{"formula": "AgMnVO4", "sg": "Pnma", "xc": "r2SCAN+U", "incompressibility [GPa]": 104}